Calculated properties

PET-OMAD-S (machine-learned potential) run on ordered Sn0.4Si0.2Ge0.4 (No. 12) (remark: without LO-TO splitting) finished: top zone-centre optical mode = 223 1/cm
DFT (PBEsol) run on MgSc2Co (No. 123) (remark: without LO-TO splitting) finished: top zone-centre optical mode = 248 1/cm
EAM (force field) run on PtAuAg2 (No. 25) (remark: without LO-TO splitting) finished: top zone-centre optical mode = 174 1/cm
DFT (PBEsol) run on SrZrPdTe3 (No. 11) (remark: without LO-TO splitting) finished: top zone-centre optical mode = 226 1/cm